Simulation summary

According to DD-r2SCANH with spin-orbit coupling, Te2O5 [P21] has a calculated energy gap of 4.09 eV. At the DFT-HSE06 level, Ca2ZnP2 [Cmc21] shows a calculated energy gap of 1.71 eV. According to DFT-HSE06, Ti4AlN2 [Cmcm, No. 63] has a calculated energy gap of 0.00 eV. At the r2SCAN+rVV10 level, Bi2GeO5 [Cmc2_1, No. 36] shows a calculated energy gap of 2.90 eV. Experimentally, Bi2GeO5 (orthorhombic, Cmc21) has an optical gap of 3.35 eV (powder, nanostructure, from absorption edge near 370 nm, nanosheet microflowers, UV-vis diffuse reflectance).